a-InGaZnO4 (low density, 4.75 g/cc), In atom (with a share of the trapped electrons; neighbours O at 2.28 and 2.30 Å; nearest metal Zn at 3.39 Å; 3.65 Å from the defect) at an O vacancy holding one H (charge -1; as H on metal; the missing O was bonded to 2 In and 1 Ga; nearest metals Ga at 1.6 Å, In at 2.3 Å, Ga at 3.3 Å, In at 3.6 Å and In at 3.7 Å) / DFT-r2SCAN (remark: such values missed their lab check, which had only other elements; a learned potential made the glass; metals trap two of the electrons, and in HSE06 such forms are almost never as stable as charge +1) / C_Q(¹¹⁵In) 298 MHz / asymmetry parameter η of the electric field gradient tensor 0.14
low quartz (SiO2), Cr dopant on a Si site, charge 0, spin 1, about C2 symmetry, nucleus: O with 2 Si at 1.61 Å, 3.53 Å from the atom with the most spin, mean of 2 alike / r2SCAN on HSE06 geometries / quadrupolar coupling constant χ of oxygen-17 -5.16 MHz / site spin magnetisation (Voronoi-cell integration) 0.001 electrons
substitutional Ru at the Al site of the Σ5 (310)[001] symmetric tilt grain boundary in CsCl-type NiAl, 1 solute atom per 0.78 nm² / RPBE (remark: not checked against measurements) / energy of the solute at its most stable segregation site minus that on a substitutional site in bulk NiAl -0.57 eV
Re(OH) + O⁺ dissociation channel of isolated ReO(OH)⁺ / ωB97M-V//ωB97X-D3(BJ) (remark: not checked against measurements) / dissociation energy at 0 K 11.77 eV
rock-salt MgO with 3 Be for Mg in 16 formula units, lowest arrangement found, stress-free, space group Cm / r2SCAN+rVV10 (remark: not checked against measurements) / average bond length at the Mg sites 2.085 Å / shortest nearest-neighbour bond length at Mg sites 2.004 Å / effective number of nearest neighbors around Mg 5.9 / largest magnesium shift from the ideal position 0.16 Å / average bond length at the Be sites 1.592 Å / shortest nearest-neighbour bond length at Be sites 1.573 Å
gas-phase reaction cyclo[C(CH3)CH2CH2CHCHCH] → cyclo[C(CH2)CH2CHCHCHCH] + H2 / rev-vdW-DF2//PBE0-D3(BJ) (remark: not checked against measurements) / heat of reaction, ΔH, at 298 K 100.7 kJ/mol
Si2N2O (space group Cmc21, no. 36), vacant N site, charge 0, spin 1/2, about C1 symmetry, nucleus: N with 3 Si at 1.71 to 1.72 Å, 4.67 Å from the atom with the most spin / DFT-HSE06 (remark: a lower, rearranged state exists; the state is in doubt) / ¹⁴N isotropic hyperfine coupling constant 13.0 MHz / nitrogen-14 anisotropic hyperfine parameter (A∥ − a)/2 2.74 MHz / ¹⁴N quadrupole coupling constant e²qQ/h -1.84 MHz / η_Q 0.19 / site spin magnetisation (Voronoi-cell integration) 0.051 electrons / s contribution to the site's PAW-sphere spin magnetisation 0.005 electrons
m-HfO2, Ti dopant on a Hf site next to an O interstitial, net charge +2 e / DFT-r2SCAN / atoms-in-molecules (AIM) charge of one oxygen atom 3.7 Å from the defect's center -1.34 e / atoms-in-molecules (AIM) charge of one hafnium atom 3.7 Å from the defect's center 2.67 e
polar o-ZrO2 with 6.25% of the cations replaced by Gd and 1.56% of the O sites left vacant as compensation, single-domain (001) epitaxial film at 0% in-plane biaxial strain, single Zr30Gd2O63 SQS, 1 ∥ long axis, 3 ∥ polarization defined relative to the fluorite phase / DFT (LDA) (remark: not checked against measurements) / second-order elastic constant C44 72 GPa / second-order elastic constant C55 78 GPa / second-order elastic constant C66 112 GPa
pair of neutral P and Hf atoms in vacuum, for the lowest-energy unrestricted determinant found / scalar-relativistic r2SCAN / net number of unpaired electrons at 0.6 Å 1 / net number of unpaired electrons at 0.7 Å 1 / net number of unpaired electrons at 0.8 Å 1 / net number of unpaired electrons at 0.9 Å 1 / net number of unpaired electrons at 1 Å 3 / net number of unpaired electrons at 1.1 Å 3
dissociation of Ru(hfac)(CO)2* into Ru(CO)2* and hfac* on Ru(0001), hfac: hexafluoroacetylacetonate / harmonic transition-state theory on optB88-vdW//rev-vdW-DF2 (remark: the same calculation in rev-vdW-DF2 missed its lab check on barriers; the saddle has no imaginary mode on a rigid slab; the barrier may be too low, as DFT didn't follow the whole path) / log10(k_f/s⁻¹) at 200 °C 5.9 / log10(k_f/s⁻¹) at 300 °C 7.1 / log10(k_f/s⁻¹) at 400 °C 8.0 / common logarithm of the rate constant of the back reaction in s⁻¹ per site, at 300 °C and unit coverages 8.7
Al7BN8 (space group Cm), Mo on Al's site, an ordered alloy, on the 4b site with 4 N neighbours at a mean 1.90 Å / DD-RSH-CAM / nearest-neighbour distance d_NN of Mo (neighbour: N), charge 0 1.99 Å / Mo off-site displacement, q = 0 0.21 Å / nearest-neighbour distance d_NN of Mo (neighbour: N), charge -1 2.10 Å / Mo off-site displacement, q = -1 0.30 Å / nearest-neighbour distance d_NN of Mo (neighbour: N), charge -2 2.10 Å / Mo off-site displacement, q = -2 0.31 Å
TiN(111) capped by 1 ML O in the next-layer N positions, with one in three O bearing H, reaction O-H* + Ru(EtCp)(NC4H4) → O-Ru(EtCp)* + pyrrole (Ru(EtCp)(NC4H4) = (ethylcyclopentadienyl)(pyrrolyl)ruthenium), 0.93 nm² surface unit cell / r2SCAN+rVV10 (remark: this method missed its lab check on barriers; a higher saddle may lie on the way; an unconfirmed saddle) / surface reaction barrier starting from the adsorbed state 1.55 eV / saddle-point energy relative to the isolated reactants 0.20 eV
Nb_W defect in freestanding single-layer 2H-WSe2 at −2% biaxial strain / rev-vdW-DF2 (remark: depends on the cell's size; a carrier spreads over the cell; such values missed their lab check) / (-/0) level relative to the valence band maximum 0.43 eV / (-/0) level's depth below the conduction band minimum 1.11 eV / ε(0/-1) vs. vacuum -4.80 eV
PdMg3 (space group P63/mmc, no. 194), r2SCAN-relaxed structure / r2SCAN + spin-orbit coupling / ballistic conductance per unit area across the (0001) plane 0.759 ×10¹⁵ S/m² / ballistic conductance per unit area across the (10-10) plane 0.728 ×10¹⁵ S/m² / ballistic conductance per unit area across the (11-20) plane 0.708 ×10¹⁵ S/m² / ballistic conductance per unit area across the (10-11) plane 0.759 ×10¹⁵ S/m²
SiN:H (amorphous, H content 20 at.%, model Si44N62H26), reaction Si-H + NH3 → Si-NH2 + H2 of one molecule with one Si-H bond, at one bond of length 1.48 Å chosen for a low saddle-point energy, nearest-neighbour distances of the attacked Si 1.48 Å (H) and 1.72, 1.73, 1.75 Å (N), leaving H coordinated to 1 Si / rev-vdW-DF2 on r2SCAN+rVV10 geometries (remark: the same calculation in r2SCAN+rVV10 missed its lab check on reaction energies; the glass is a bond-switching model) / reaction energy (relative to the gas-phase molecule and pristine glass, by-product in the gas phase, negative if exothermic) -0.69 eV
a-In-Ga-O (cation ratio In:Ga = 1:5), O atom (bonded to 3 Ga; 3.43 Å from the defect) at interstitial H (charge -1; as H on metal; nearest metals Ga at 1.6 Å, Ga at 2.6 Å, Ga at 3.1 Å, Ga at 3.2 Å and Ga at 3.3 Å) / DFT-r2SCAN (remark: such values missed their lab check; a learned potential made the glass; usually not the lowest form at this charge) / C_Q(¹⁷O) -5.46 MHz / asymmetry parameter η of the electric field gradient tensor 0.72
vapor-phase oxidative addition (OA) step Rh(CH2CHCH2)(CO)2 + HI → RhH(CH2CHCH2)I(CO)2 / transition-state theory with Eckart tunneling on CCSD(T)//ωB97X-D3(BJ) (remark: the same calculation in ωB97M-V missed its lab check on rates; part of the path wasn't followed, so the barrier may be higher; overstated, as the saddle lies below the reactants; may be far slower at low pressure; its basis overbinds saddles with such heavy atoms, so the barrier is probably too low) / log10 k at 100 °C (high-pressure limit, k in cm³ molecule⁻¹ s⁻¹) -12.5 / log10 k at 200 °C (high-pressure limit, k in cm³ molecule⁻¹ s⁻¹) -12.7 / log10 k at 300 °C (high-pressure limit, k in cm³ molecule⁻¹ s⁻¹) -12.9 / log10 k at 400 °C (high-pressure limit, k in cm³ molecule⁻¹ s⁻¹) -12.9
cyclo[CH2CH2CH2CH2CH2CH] adsorbed on Ir(111) / rev-vdW-DF2 / net charge of the adsorbed species by Bader analysis 0.02 e / ΔΦ upon adsorption (1 adsorbate per 1.03 nm²) -1.01 eV / highest harmonic wavenumber of the adsorbate 2970 1/cm
gas-phase dissociative ionization e⁻ + MgH(NHMe) → Mg(NHMe) + H⁺ + 2 e⁻ / PBE0-D3(BJ)//ωB97X-D3(BJ) (remark: not checked against measurements) / 0 K thermochemical threshold energy 16.42 eV
substitutional Al at the Ta site in an amorphous HfO2 stack between TaN(001) electrodes with 4.8 extra O/nm², outermost electrode layer at interface 1, site coordinated by 5 N + 1 O, 8.0×10¹³ cm⁻² / LAK (remark: one site in one model) / Bader charge of the Al atom 2.54 e
the reaction CH3C(C)NC* → CH2C(C)NC* + H* on Co/Si-terminated CoSi(100) / r2SCAN+rVV10//rev-vdW-DF2 (remark: not checked against measurements; the slab's lower magnetic state isn't used) / reaction energy with each species adsorbed separately 0.18 eV
O3 adsorbed on germanium (100)-(2×1) with one OH and one H on every dimer, the OH groups lined up on the same side of the row, adsorbed without dissociation, 0.78/nm² / rev-vdW-DF2//r2SCAN+rVV10 (remark: not checked against measurements; at best metastable, as a reacted form is lower in r2SCAN+rVV10; a bond of the surface opens) / binding energy to the surface (negative if bound) -1.30 eV
diamond cubic Si, substitutional Zn next to a Si vacancy, charge -1, spin 1/2, about Cs symmetry, nucleus: Si with 3 Si at 2.36 to 2.39 Å and 1 Zn at 2.78 Å, with the most spin / DFT-HSE06 (remark: the isotropic part lacks core polarization) / ²⁹Si isotropic hyperfine coupling constant -265 MHz / anisotropic part b of the silicon-29 hyperfine interaction (where A∥ = a + 2b) -22.6 MHz